First-principles data

DFT-HSE06 gives the Sn_In defect (site 1 of 3) in monoclinic In3Ga3P2Sb4 (Cm) (1 out of 9) a density of states within about 0.4 eV of the Fermi level of 0.100 states/eV per atom. DFT-HSE06 gives the tetragonal Rb4OBr2 (100) surface (I4/mmm) (8.1 Å thick film) a calculated smallest direct gap of 1.484 eV. DFT-r2SCAN gives monoclinic Mn2FeCoC4 (C2) (remark: doubtful) a volume of 10.0 Å³/atom. DFT-PBEsol gives monoclinic Ca3Cu7Zn2 (C2/m) a density of states within about 0.4 eV of the Fermi level of 0.468 states/eV per atom. DFT-HSE06 predicts that the tetragonal NiAu4Cu5 (110) surface (P4/mmm) (6.2 Å thick film) has a density of states within about 0.2 eV of the Fermi level of 0.280 states/eV per atom. DFT-HSE06 gives Nb3V3Fe2 (Fmmm) a density of states within about 0.4 eV of the Fermi level of 0.442 states/eV per atom. MS1 predicts that the neutral C_B defect in orthorhombic MgB2C2 (Pnnm) (relative to the pure elements, supercell of 60 atoms) (remark: doubtful: it includes the strain energy of another functional's geometry) has a formation energy of 1.82 eV. vdW-DF2 gives the neutral Vac_Si defect (site 2 of 2) in tetragonal MgBeSi2As4 (I-4) (relative to the pure elements, supercell of 64 atoms) (remark: doubtful: it includes the strain energy of another functional's geometry) a formation energy of 2.60 eV. DFT-HSE06 predicts that a neutral Ga vacancy (5-fold site) in SrAg3Ga9 (P-1) (26-atom cell) (remark: doubtful: a label or description may not fit the structure that was computed) has a density of states within about 0.4 eV of the Fermi level of 0.278 states/eV per atom. DFT-PBEsol predicts that the neutral Vac_Cu defect in tetragonal Ba2Cu2CoO2S2 (I4/mmm) (relative to the pure elements, supercell of 36 atoms) has a formation energy of 0.39 eV. HSEsol gives the orthorhombic Pd3Sb2 (010) surface (Ibam) (10.9 Å thick film) a calculated band gap of 0.00 eV. rVV10 predicts that a two-dimensional structure of monoclinic Sb2Te5 (C2/m) (1 layer thick) has a mean distance to the nearest neighbour of 2.923 Å, a height between the outermost atoms of 4.431 Å, a lattice constant a of 4.189 Å and a lattice constant b of 19.28 Å. SG4 predicts that the neutral N_i defect in rhombohedral Nb2Ti3C5 (R-3m) (40-site supercell) has a density of states within about 0.4 eV of the Fermi level of 0.291 states/eV per atom. DFT-HSE06 gives the Si_Ga defect (7-fold site) in monoclinic Y3Cu2Ga7 (C2/m) (1 out of 21) (remark: doubtful: it includes the strain energy of another functional's geometry) a substitution energy of 0.32 eV. OFR2 predicts that the neutral Vac_Si defect in B20 TcSi (32-site supercell) has a density of states within about 0.4 eV of the Fermi level of 0.747 states/eV per atom. DFT-r2SCAN gives monoclinic Ta2Re5 (C2/m) a volume of 15.6 Å³/atom. DFT-HSE06 gives the (100) surface of Ti2Bi (I4/mmm) (8.1 Å film) a density of states within about 0.2 eV of the Fermi level of 0.881 states/eV per atom. DFT-HSE06 predicts that the trigonal Ti6In2O (10-10) surface (P-3m1) (5.1 Å thick film) has a density of states within about 0.2 eV of the Fermi level of 0.713 states/eV per atom. DFT-PBEsol predicts that the neutral Mn_Sc defect in trigonal Sc3Zr3MnAs2 (P31m) (27-site supercell) has a density of states within about 0.4 eV of the Fermi level of 1.045 states/eV per atom, a spin polarisation near the Fermi level of -1.48 %, a net spin moment of the cell of 3.551 μB and a largest spin moment on one atom of 3.480 μB. r2SCAN+SOC predicts that the Bi_Se defect (site 2 of 3) in a sheet of NiTa2Se6 (1 out of 18) (remark: doubtful) has a work function of 5.01 eV. DFT-r2SCAN gives a neutral Cs vacancy in CsNaHgTe2 (C2/m) (30-atom cell) a calculated widest gap near the Fermi level of 1.967 eV and a calculated gap between filled and empty levels of 0.000 eV. PBEsol+DMFT gives tetragonal Cu2InFeSe4 (I-42m) a largest lasting moment of a d shell in the paramagnet of 3.188 μB and a largest instantaneous moment of a d shell of 3.287 μB. HSE12s predicts that the rhombohedral CdAlSbSe (11-20) surface (R3m) (6.5 Å thick film) has a calculated smallest direct gap of 1.528 eV. MS0 gives orthorhombic YInO3 an electron effective mass of 0.39 m_e. optB88-vdW predicts that As substituting for Si in Sc2SiTe (R-3m) (1 in 7) (remark: doubtful: it includes the strain energy of another functional's geometry) has a substitution energy of -1.79 eV. DFT-r2SCAN predicts that the (010) surface of ZrCuGa (Pnma) (8.3 Å film) has a surface energy of 1.95 J/m2. DFT-r2SCAN predicts that the As_S defect (next to 3 Zr) in trigonal ZrSnS2Se2 (P3m1) (1 out of 8) (remark: doubtful: it includes the strain energy of another functional's geometry) has a substitution energy of 2.72 eV. DFT (LDA) gives the trigonal Zr2Ni4ZnAl (10-10) surface (P-3m1) (14.1 Å thick film) (remark: doubtful: it includes the strain energy of another functional's geometry) a surface energy of 2.61 J/m2. DFT (LDA) predicts that trigonal NiAu2Sb6 (P-31m) has a density of states within about 0.4 eV of the Fermi level of 0.441 states/eV per atom. PET-MAD-S 1.6 (machine-learned potential) gives the tetragonal BaGeAs2 (110) surface (I-42d) (13.2 Å thick film) a surface energy of 0.46 J/m2. N12 predicts that Fe4CoGa2 (R-3m) has a density of states within about 0.4 eV of the Fermi level of 0.835 states/eV per atom, a spin polarisation near the Fermi level of -21.42 % and a largest spin moment on one atom of 2.253 μB. DFT-HSE06 predicts that the neutral Vac_Ir defect in trigonal Ir2HgO6 (P-31m) (27-site supercell) (remark: doubtful) has a net spin moment of the cell of 1.045 μB and a largest spin moment on one atom of 1.116 μB.